crystal & space group & functional & net magnetic moment μ [μB per atom] \\
\hline
K4BeP2 & R-3m & HSE06+D3 & 0.00 \\